First-principles data

According to a search for surface states (r2SCAN), Al₃O₃(PO₄) (space group R3m) (face: (1 1 0), atoms: as cut) (remark: a learned potential puts a cut that couldn't be used 0.41 J/m² lower) has a computed part of the gap that surface states fill of 5.12 eV, a computed reach of filled surface states into the gap of 0.72 eV and a computed reach of empty surface states into the gap of 4.40 eV.
At the a search for surface states (r2SCAN) level, ordered CdTe₀.₂S₀.₈ (space group I4̄) (remark: may differ on a face or cut of like energy) shows a computed part of the gap that surface states fill of 0.00 eV, a computed reach of filled surface states into the gap of 0.00 eV and a computed reach of empty surface states into the gap of 0.00 eV.
At the a search for surface states (r2SCAN) level, Zn₃MoN₄ (space group Pmn2₁) (face: (1 0 0)) shows a computed part of the gap that surface states fill of 0.55 eV, a computed reach of filled surface states into the gap of 0.54 eV and a computed reach of empty surface states into the gap of 0.01 eV.
According to a search for surface states (r2SCAN), Cd₃BeS₄ (space group I4̄2m) (face: (1 0 2), atoms: as cut) has a computed part of the gap that surface states fill of 0.30 eV, a computed reach of filled surface states into the gap of 0.03 eV and a computed reach of empty surface states into the gap of 0.27 eV.
According to a search for surface states (r2SCAN+rVV10), AgAsO₃ (space group P1̄) has a computed part of the gap that surface states fill of 0.04 eV, a computed reach of filled surface states into the gap of 0.04 eV and a computed reach of empty surface states into the gap of 0.00 eV.
According to a search for surface states (r2SCAN), orthorhombic CaZrO3 (space group Pnma) (face: (0 0 1), atoms: as cut) has a computed part of the gap that surface states fill of 2.05 eV, a computed reach of filled surface states into the gap of 2.01 eV and a computed reach of empty surface states into the gap of 0.04 eV.
At the a search for surface states (r2SCAN) level, Cu₂BeSiTe₄ (space group I4̄2m) (face: (1 0 2)) (remark: a narrow gap among heavy atoms, without spin-orbit coupling) shows a computed part of the gap that surface states fill of 0.31 eV.
According to a search for surface states (r2SCAN), Cu2CdSnTe4 (space group I-42m) (face: (1 0 2)) (remark: a narrow gap among heavy atoms, without spin-orbit coupling) has a computed part of the gap that surface states fill of 0.00 eV, a computed reach of filled surface states into the gap of 0.00 eV and a computed reach of empty surface states into the gap of 0.00 eV.
According to a search for surface states (r2SCAN), Ag₃ZnF₆ (space group P2₁/c) (face: (0 1 0)) (remark: may differ on a face or cut of like energy) has a computed part of the gap that surface states fill of 0.17 eV, a computed reach of filled surface states into the gap of 0.13 eV and a computed reach of empty surface states into the gap of 0.04 eV.
At the a search for surface states (r2SCAN) level, Bi₃TaO₇ (space group C222₁) (face: (0 0 1)) shows a computed part of the gap that surface states fill of 0.10 eV, a computed reach of filled surface states into the gap of 0.08 eV and a computed reach of empty surface states into the gap of 0.02 eV.
According to a search for surface states (r2SCAN), TlY₃O₆ (space group Ia3̄) has a computed part of the gap that surface states fill of 0.17 eV, a computed reach of filled surface states into the gap of 0.17 eV and a computed reach of empty surface states into the gap of 0.00 eV.
At the a search for surface states (r2SCAN) level, BaCu2SnSe4 (space group Ama2) (face: (0 1 0)) shows a computed part of the gap that surface states fill of 0.21 eV, a computed reach of filled surface states into the gap of 0.21 eV and a computed reach of empty surface states into the gap of 0.00 eV.
At the a search for surface states (r2SCAN+rVV10) level, silver aluminum telluride (space group I4̄2d) (face: (1 0 1)) shows a computed part of the gap that surface states fill of 0.00 eV, a computed reach of filled surface states into the gap of 0.00 eV and a computed reach of empty surface states into the gap of 0.00 eV.
According to a search for surface states (r2SCAN), orthorhombic zinc silicon nitride (space group Pna2₁) (face: (0 1 0)) (remark: may differ on a face or cut of like energy) has a computed part of the gap that surface states fill of 0.78 eV, a computed reach of filled surface states into the gap of 0.37 eV and a computed reach of empty surface states into the gap of 0.41 eV.
According to a search for surface states (r2SCAN+rVV10), lanthanum copper oxytelluride (space group P4/nmm) (face: (1 0 2), atoms: as cut) has a computed part of the gap that surface states fill of 0.25 eV, a computed reach of filled surface states into the gap of 0.24 eV and a computed reach of empty surface states into the gap of 0.00 eV.
At the a search for surface states (r2SCAN) level, Cu2ZnSiTe2S2 (space group C2) (remark: a learned potential puts a cut that couldn't be used 0.09 J/m² lower) shows a computed part of the gap that surface states fill of 0.61 eV, a computed reach of filled surface states into the gap of 0.06 eV and a computed reach of empty surface states into the gap of 0.55 eV.
At the a search for surface states (r2SCAN+rVV10) level, HgZn₂S₃ (space group Cc) (face: (0 1 0), atoms: as cut) shows a computed part of the gap that surface states fill of 0.19 eV, a computed reach of filled surface states into the gap of 0.01 eV and a computed reach of empty surface states into the gap of 0.18 eV.
According to a search for surface states (r2SCAN), stannite CuZn₂GaS₄ (face: (1 1 0), atoms: as cut) has a computed part of the gap that surface states fill of 1.09 eV, a computed reach of filled surface states into the gap of 0.30 eV and a computed reach of empty surface states into the gap of 0.80 eV.
At the a search for surface states (r2SCAN) level, GaGeO₃ (space group P3̄1m) (face: (0 0 1)) shows a computed part of the gap that surface states fill of 2.98 eV.
According to a search for surface states (r2SCAN), kesterite Ag₂ZnGeS₄ (space group I4̄) (face: (1 1 0)) has a computed part of the gap that surface states fill of 0.00 eV, a computed reach of filled surface states into the gap of 0.00 eV and a computed reach of empty surface states into the gap of 0.00 eV.
According to a search for surface states (r2SCAN), AcAlO₃ (space group Pm3̄m) (face: (2 1 1), atoms: as cut) has a computed part of the gap that surface states fill of 2.88 eV, a computed reach of filled surface states into the gap of 1.11 eV and a computed reach of empty surface states into the gap of 1.77 eV.
According to a search for surface states (r2SCAN), AgZnInTe₃ (space group C222₁) (remark: may differ on a face or cut of like energy) has a computed part of the gap that surface states fill of 0.00 eV, a computed reach of filled surface states into the gap of 0.00 eV and a computed reach of empty surface states into the gap of 0.00 eV.
According to a search for surface states (r2SCAN+rVV10), ordered CdTe₀.₂₅Se₀.₇₅ (space group I4̄2m) (remark: may differ on a face or cut of like energy) has a computed part of the gap that surface states fill of 0.03 eV, a computed reach of filled surface states into the gap of 0.03 eV and a computed reach of empty surface states into the gap of 0.00 eV.
At the a search for surface states (r2SCAN) level, Mg3MoO6 (space group R-3) (face: (0 1 2), atoms: as cut) shows a computed part of the gap that surface states fill of 0.88 eV, a computed reach of filled surface states into the gap of 0.47 eV and a computed reach of empty surface states into the gap of 0.41 eV.
At the a search for surface states (r2SCAN+rVV10) level, Ag₂BeSiTe₄ (space group I4̄) (face: (1 0 0)) shows a computed part of the gap that surface states fill of 0.27 eV, a computed reach of filled surface states into the gap of 0.27 eV and a computed reach of empty surface states into the gap of 0.00 eV.
According to a search for surface states (r2SCAN+rVV10), Ag₂HgSiTe₃Se (space group P1) (remark: a learned potential puts a cut that couldn't be used 0.07 J/m² lower) has a computed part of the gap that surface states fill of 0.08 eV, a computed reach of filled surface states into the gap of 0.08 eV and a computed reach of empty surface states into the gap of 0.00 eV.
According to a search for surface states (r2SCAN), Y₃ScO₆ (space group Ia3̄) has a computed part of the gap that surface states fill of 0.64 eV, a computed reach of filled surface states into the gap of 0.45 eV and a computed reach of empty surface states into the gap of 0.19 eV.
At the a search for surface states (r2SCAN) level, Cd2ZnO3 (space group Cmc21) (face: (0 1 0)) shows a computed part of the gap that surface states fill of 0.21 eV, a computed reach of filled surface states into the gap of 0.21 eV and a computed reach of empty surface states into the gap of 0.00 eV.
According to a search for surface states (r2SCAN), Ba₆Al₂O₈(O₂) (space group I4/m) has a computed part of the gap that surface states fill of 0.20 eV, a computed reach of filled surface states into the gap of 0.20 eV and a computed reach of empty surface states into the gap of 0.00 eV.
According to a search for surface states (r2SCAN), wurtzite-derived cadmium germanium nitride (face: (0 1 0)) (remark: may differ on a face or cut of like energy) has a computed part of the gap that surface states fill of 0.21 eV, a computed reach of filled surface states into the gap of 0.21 eV and a computed reach of empty surface states into the gap of 0.00 eV.
According to a search for surface states (r2SCAN), ZnBeO₂ (space group Pna2₁) (remark: may differ on a face or cut of like energy) has a computed part of the gap that surface states fill of 0.24 eV, a computed reach of filled surface states into the gap of 0.24 eV and a computed reach of empty surface states into the gap of 0.00 eV.
According to a search for surface states (r2SCAN), half-Heusler NbRuSb (face: (1 1 0)) has a computed part of the gap that surface states fill of 0.43 eV, a computed reach of filled surface states into the gap of 0.11 eV and a computed reach of empty surface states into the gap of 0.32 eV.